First-principles data

Formula; Space group; Method; Cell volume per atom [Å³/atom]
PaCI; #129; r2SCAN+rVV10; 24.6